Calculated properties

Ca8AuB5N10 (space group P4/mmm, no. 123), neutral nitrogen vacancy | r2SCAN (remark: unsure) | total magnetic moment difference (cell with one vacancy minus perfect cell) 0.00 Bohr magnetons
PbTiO4 (space group Pca21, no. 29) | r2SCAN+rVV10 | mass density 7.57 g/cm³ | energy relative to competing phases 9 meV per atom | cohesive energy 5.43 eV per atom